Computed values

Task: estimate the LAK result for a sheet of AlGa5Se6 (remark: doubtful).
Answer: ionisation energy 6.08 eV

Task: estimate the PBEsol result for a (1 0 0)-oriented As3GaIn2 surface (space group Imm2, #44) (8.4-Å-thick slab).
Answer: ionisation energy 4.93 eV

Task: estimate the PW91 result for a (1 1 0)-oriented BC8 germanium surface (H-terminated 7.5 Å slab).
Answer: ionisation energy 4.49 eV

Task: estimate the HSE06+D3(BJ) result for a sheet of bismuth(III) telluride (Bi2Te3) (space group R-3m, #166) (1 ML).
Answer: ionisation energy 5.74 eV
As measured, Bi2Te3 (R-3m) has an ionisation energy of 5.3 eV (photoemission threshold).

Q: What does HSE06@PBE give for a (11-20)-oriented Cd2HgS2Se surface (space group P3m1, #156) (6.4-Å-thick slab)?
A: The ionisation energy is 6.34 eV.

Task: estimate the PBE result for the (100) surface of Li3PSe4 (space group I-42m) (11.9 Å film).
Answer: ionisation energy 5.33 eV

Q: What does HSE06 give for a (1 1 0) slab of germanium diselenide (GeSe2) (space group I-42d, #122) (10.7-Å-thick slab)?
A: The ionisation energy is 6.81 eV.

Task: estimate the PBEsol result for a (0 1 0)-oriented Al3AsPSb surface (space group Cm, #8) (6.1-Å-thick slab).
Answer: ionisation energy 5.31 eV